First-principles data

According to HSE06 hybrid DFT, LaBi (space group P4/mmm, no. 123) (1.5 GPa) has a theoretical energy band gap of 0.0 eV. As measured, LaBi (NaCl type, Fm-3m) at ambient pressure has a band gap of 0 eV (a metal, no gap).

At the DFT (PBEsol) level, Ta2WB6 (space group R-3m, no. 166) (-2% [11-20] uniaxial strain) shows a DOS within ~0.2 eV of E_F of 0.355 states/eV per atom, a strain energy of 5.858 meV atom⁻¹ and a uniaxial stress σ (positive in tension) of -10.54 GPa.

According to PET-OMat-S (machine-learned potential), La3Si4Sn2 (space group C2/m) (remark: without LO-TO splitting) has a highest phonon wavenumber at q = 0 (without LO–TO splitting) of 374 cm⁻¹.

At the Stillinger-Weber (force field) level, ordered Cd0.2Zn0.8Se0.2Te0.8 (space group Cm, no. 8) (shear strain of +3.6% between the [0001] and [1-100] directions) shows a strain energy of 2.508 meV atom⁻¹ and a shear stress τ of 0.787 GPa.